Computed values

Compound	Symmetry	System	Functional	Remark	Result
I1 Mn2 P1	Cm	uniaxial strain ε = -1% along [100]	SevenNet-0 (machine-learned potential)	doubtful: it relaxed to a cell whose proportions differ from the given one's by over 8%	strain-induced change in total energy 0.508 meV atom⁻¹; uniaxial stress (tension positive) -0.744 GPa
As1 B1 Ga1 N1	P-6m2	uniaxial strain ε = -1% along [11-20]	LDA	-	strain-induced change in total energy 1.713 meV atom⁻¹; uniaxial stress (tension positive) -3.556 GPa
cubic calcium titanium oxide	-	(001) in-plane biaxial strain of +2%, no out-of-plane cell relaxation	PET-OMat-S (machine-learned potential)	-	strain-induced change in total energy 11.60 meV atom⁻¹; mean in-plane normal stress in the tension-positive convention 7.512 GPa
Cr2 Si6 W1	C222	(001) biaxial strain, ε = -1%	MACE-MPA-0+D3(BJ) (machine-learned potential)	-	strain-induced change in total energy 3.710 meV atom⁻¹; mean in-plane normal stress in the tension-positive convention -4.967 GPa
Cu2 La1 Sb4 Y1	P4mm	(110) biaxial strain, ε = -2.4%	PBEsol	doubtful	strain-induced change in total energy 13.52 meV atom⁻¹
Al1 B1 Ga2 N4	Pm	(001) in-plane biaxial strain of -3%, no out-of-plane cell relaxation	SevenNet-0 (machine-learned potential)	-	strain-induced change in total energy 28.97 meV atom⁻¹; mean in-plane normal stress in the tension-positive convention -16.67 GPa
Ca3P2	P-3m1	+2% uniaxial strain along [11-20], other dimensions held	PET-OMat-S (machine-learned potential)	-	strain-induced change in total energy 2.533 meV atom⁻¹; uniaxial stress (tension positive) 1.515 GPa
β-quartz silicon dioxide	-	(10-10) biaxial strain, ε = -3%	MACE-MPA-0 (machine-learned potential)	-	strain-induced change in total energy 16.98 meV atom⁻¹; mean in-plane normal stress in the tension-positive convention -6.497 GPa
Bi1 Sb3 Se2 Te4	R3m	(0001) biaxial strain, ε = -3%	LDA	-	strain-induced change in total energy 14.73 meV atom⁻¹; mean in-plane normal stress in the tension-positive convention -2.697 GPa
Al7 As4 Sb3	R3m	(0001) biaxial strain, ε = -4.5%	PBE	-	strain-induced change in total energy 46.35 meV atom⁻¹; mean in-plane normal stress in the tension-positive convention -6.642 GPa
ordered Mg0.25Zn0.75O	Pmm2	(001) biaxial strain, ε = -2%	rigid-ion Morse (force field)	-	strain-induced change in total energy 2.451 meV atom⁻¹; mean in-plane normal stress in the tension-positive convention -1.758 GPa
Ag3 Cu3 Sn2	Pm	(001) biaxial strain, ε = +3%	PBEsol	doubtful	strain-induced change in total energy 13.75 meV atom⁻¹
C4 Cr1 Ti4 V1	C2/m	(001) biaxial strain, ε = -1.2%	GFN1-xTB (tight binding)	-	strain-induced change in total energy 2.825 meV atom⁻¹; mean in-plane normal stress in the tension-positive convention -4.205 GPa
KLiNb2Se4	P-3m1	+1% uniaxial strain along [11-20]	PBEsol	-	strain-induced change in total energy 0.713 meV atom⁻¹; uniaxial stress (tension positive) 1.149 GPa
Ge1 O6 Si2	C222	(100) biaxial strain, ε = +3%	PBE	-	strain-induced change in total energy 13.26 meV atom⁻¹; mean in-plane normal stress in the tension-positive convention 4.765 GPa
wurtzite indium(III) phosphide	-	uniaxial strain ε = +1% along [0001]	GFN1-xTB (tight binding)	-	strain-induced change in total energy 0.827 meV atom⁻¹; uniaxial stress (tension positive) 1.002 GPa